Computed values

adsorbed CH3C(CH3)NH on Mo(111) | rev-vdW-DF2 (remark: this method missed its lab check on binding energies) | harmonic Gibbs free energy of adsorption at 10 Pa and 200 °C -0.76 eV | harmonic Gibbs free energy of adsorption at 10 Pa and 300 °C -0.48 eV | harmonic Gibbs free energy of adsorption at 10 Pa and 400 °C -0.20 eV
atomic Br adsorbed on Si/Ti-terminated C54-TiSi2(131) (axes a < b < c) | r2SCAN+rVV10//rev-vdW-DF2 (remark: the same calculation in rev-vdW-DF2 missed its lab check on binding energies) | harmonic Gibbs free energy of adsorption at 10 Pa and 200 °C -2.88 eV | harmonic Gibbs free energy of adsorption at 10 Pa and 300 °C -2.68 eV | harmonic Gibbs free energy of adsorption at 10 Pa and 400 °C -2.48 eV